Zn(N₃)₂ (P2₁/c, No. 14), P on the N site (P_N), defect on 4e at 0.41, 0.57, 0.82, at the chemical potentials of the phases the host would decompose to | r2SCAN+rVV10 with HSE06 band edges | formation energy with Fermi level at valence band top (charge +1) 2.52 eV | formation energy with Fermi level at valence band top (charge 0) 3.86 eV | formation energy with Fermi level at valence band top (charge -1) 6.54 eV | formation energy with Fermi level at valence band top (charge -2) 10.20 eV
AgBiSCl2 (Cmcm), N on S's site, in the growth that favours it most | r2SCAN with HSE06 band edges | formation energy with Fermi level at valence band top (charge +1) 3.39 eV | formation energy with Fermi level at valence band top (charge 0) 3.27 eV | formation energy with Fermi level at valence band top (charge -1) 3.91 eV